Calculated properties

According to r²SCAN, NiPt2Sn6 in Immm, No. 71 has a volume of 22 Å3/atom.